According to GGA-PBEsol, cubic Ni$_{7}$Si (Fm-3m, No. 225) (uniaxially strained by +2.4% along [111], zero transverse strain) has a magnetic moment of 0.33 μB/atom.
According to GGA-PBEsol, tetragonal Ta$_{2}$W$_{2}$Cu (I4/mmm, No. 139) (remark: without LO-TO splitting) has a highest zone-center phonon of 204 cm-1.
At the r²SCAN level, trigonal CaSnCl$_{6}$ (P312, No. 149) (remark: without LO-TO splitting) shows a highest zone-center phonon of 312 cm-1.
At the HSE level, orthorhombic CaGaNO (Pca2$_{1}$, No. 29) shows a calculated smallest direct gap of 3.099 eV.
According to HSE, tetragonal B$_{7}$N$_{4}$P$_{3}$ (I-4m2, No. 119) (under uniaxial strain of +1% in the [100] direction) has a lattice constant c of 27.92 Å, a density of 3.292 g/cm³, a mean distance to the nearest neighbour of 1.723 Å, a shortest distance from B to its first shell of neighbours of 1.648 Å, a longest distance from B to its first shell of neighbours of 1.854 Å and a mean transverse strain of -0.139 %.
At the r²SCAN level, monoclinic LaRuSnSi (P2$_{1}$/m, No. 11) (using the LaRuGeSi cell parameters) shows a bulk modulus of 165 GPa.
According to SevenNet-l3i5 (machine-learned potential), orthorhombic ordered Hf$_{0.5}$Zr$_{0.5}$SnAs (Ima2, No. 46) has a formation energy of -0.61 eV/atom.
At the SCAN level, rhombohedral CaAl$_{2}$ (R-3m, No. 166) shows a density of states within about 0.2 eV of the Fermi level of 0.400 states/eV per atom and a mean Fermi velocity of 7.558 10⁵ m/s.
At the rSCAN level, tetragonal Ca$_{4}$BiSe$_{2}$Cl (I4/mmm, No. 139) shows a calculated smallest direct gap of 1.482 eV.
According to r²SCAN, tetragonal Mn$_{2}$Au$_{3}$ (I4/mmm, No. 139) has a calculated band gap of 0.00 eV.
According to r²SCAN+rVV10, trigonal NbSn$_{2}$SSe$_{5}$ (P3m1, No. 156) (at 1.5 GPa) has a density of states within about 0.2 eV of the Fermi level of 0.261 states/eV per atom.
At the B3PW91 level, tetragonal ordered HgS$_{0.75}$Se$_{0.25}$ (P-4m2, No. 115) shows a calculated smallest direct gap of 0.518 eV.